First-principles data

At the a mean-field microkinetic model on RPBE//rev-vdW-DF2 (worse than guessing on published processes) level, ABC-type thermal ALD of Ru on Ru(0001) (A = Ru3(CO)12, B = HI, C = H2) (doses: 10 Pa for 2 s then 100 Pa for 10 s then 100 Pa for 10 s, with 5 s purges) (remark: this model missed its lab check; the model has no sink for the precursor's carbon, so any that stays limits growth; unlimited, CVD-like growth from an endless supply of gas) shows a net Ru growth per cycle at 100 °C of 1200 atoms/nm², a net Ru growth per cycle at 200 °C of 140000 atoms/nm², a net Ru growth per cycle at 300 °C of 150000 atoms/nm² and a net Ru growth per cycle at 400 °C of 140000 atoms/nm².